Computed values

Within ωB97M-V//PBE0-D3(BJ), the gas-phase reaction SiMe3(OEt) + H2O → SiMe2(OH)(OEt) + CH4 (remark: not checked against measurements; the barrier from the reactants' complex may be much higher) is found to have a one-step activation enthalpy at 298 K relative to the separated reactants of 178.3 kJ/mol, a Gibbs free energy of activation at 298 K and 1 bar (one step, relative to separated reactants) of 225 kJ/mol, a Gibbs free energy of activation at 500 K and 1 bar (one step, relative to separated reactants) of 257 kJ/mol and a Gibbs free energy of activation at 700 K and 1 bar (one step, relative to separated reactants) of 289 kJ/mol. the homogeneous gas-phase protolytic reaction between RhCl3 and HCOOH producing Rh(HCOO)Cl2 and HCl was studied in CCSD(T)//ωB97X-D3(BJ) (remark: the same calculation in ωB97M-V missed its lab check on activation energies; a ground state's spin is unsure; its basis overbinds saddles with such heavy atoms, so the barrier is probably too low), where its 298 K activation enthalpy for the triplet channel measured from the separated-reactant asymptote equals -12.6 kJ/mol.